Calculated properties

According to DFT-r2SCAN, an interstitial nitrogen atom (N_{i}) in beta-gallium oxide (C2/m, no. 12) (μ_tot(q = +1) = 2 μB, μ_tot(q = 0) = 1 μB, q = +1 in a metastable atomic configuration) (remark: such barriers missed their lab check, and real ones can be far lower) has a Marcus capture barrier (electron capture at charge +1) of 0.04 eV.
According to r2SCAN molecular dynamics, a recoiling C atom in C (Fd-3m) (bonded to 4 C, 184-atom cell at 0 K, kicked along [-1 -0.52 -0.09], 43° from pointing at a bonded neighbour, on a line that passes 0.8 Å from the C atom 2.4 Å ahead) (remark: not checked against measurements; from the kinematics of one head-on collision with a free atom) has a minimum H ion energy to give the threshold recoil (for any lasting damage) of 131 eV, a minimum He ion energy to give the threshold recoil (for any lasting damage) of 49.9 eV, a minimum B ion energy to give the threshold recoil (for any lasting damage) of 37.5 eV, a minimum F ion energy to give the threshold recoil (for any lasting damage) of 39.4 eV, a minimum Ar ion energy to give the threshold recoil (for any lasting damage) of 52.6 eV and a minimum As ion energy to give the threshold recoil (for any lasting damage) of 78.5 eV.
At the r2SCAN+rVV10 level, Sn3/Cu(111) (prior to any reaction with the substrate) (remark: this method missed its lab check) shows an energy of the heaped or upright form less the flat-lying form of 1.39 eV.
According to optB88-vdW//rev-vdW-DF2, the reaction CH3CC* → CH2CC* + H* on Al-terminated θ-CuAl2(001) (remark: the same calculation in rev-vdW-DF2 missed its lab check; the surface itself rearranges) has an activation barrier from the adsorbed reactant of 1.18 eV.